Simulation summary

DFT-PBEsol run on ordered Cs0.75Rb0.25O2 in C2, #5 finished: density of states within about 0.4 eV of the Fermi energy = 1.282 states/eV per atom
DFT-PBEsol run on AlV2 in I4/mmm, #139, on the lattice of Nb2Al finished: Debye temperature from elastic wave velocities = 430.5 K
DFT-r2SCAN run on Hg3WN4 in I-42m finished: unit-cell parameter a = 5.093 angstrom, lattice parameter c = 9.980 angstrom, crystal density = 10.80 g/cm^3, average distance from each atom to its closest neighbor = 2.043 angstrom, smallest first-neighbour distance of nitrogen = 1.881 angstrom
DFT-r2SCAN run on Mo10Si6C in P-31m, #162 finished: volume per atom = 13.8 A^3/atom
HLE17 run on Sb2STe2 in P2/m, #10, +2% uniaxial strain along [010], other dimensions held finished: E_onset (α = 10 μm⁻¹) = 1.116 eV, R(589 nm) = 61.48 %, refractive index at 589 nm = 5.179, k (589 nm) = 3.950, refractive index at 193 nm = 1.133, k (193 nm) = 1.304
DFT-r2SCAN run on MgSnS2 in Pmmm finished: crystal density = 4.039 g/cm^3, average distance from each atom to its closest neighbor = 2.680 angstrom, unit-cell parameter a = 3.828 angstrom, cell parameter along the b axis = 5.614 angstrom, lattice parameter c = 11.89 angstrom, average distance from the Mg site to its 6 nearest neighbors = 2.682 angstrom
HSE06+D3 run on C6H14Te5 in C2, #5, at 3 GPa finished: calculated minimum vertical band gap = 3.062 eV, hole eff. mass (directional harmonic avg.) = 2.031 m_e
DFT-r2SCAN run on NiPtCo5Fe7 in P4mm, #99, at 10 GPa finished: density of states within about 0.4 eV of the Fermi energy = 0.649 states/eV per atom, degree of spin polarisation around EF = -61.93 %, maximum local spin moment = 3.073 μB